Calculated properties

formula  space group  case  functional  result
Hf3Ta3Al6C10  P3m1, No. 156  at 10 GPa  rSCAN  density of states within about 0.4 eV of the Fermi level 0.178 states/eV per atom
GaBNAs  P-6m2, No. 187  +2% uniaxial strain along [11-20]  r²SCAN+D4  calculated band gap 0.85 eV
zinc silicon nitride  R3m, No. 160  -2.4% biaxial strain in the (0001) plane  HSE06@PBE  calculated smallest direct gap 2.372 eV
infinite-layer SrCuO2  -  -  LDA  volume 12.5 Å³/atom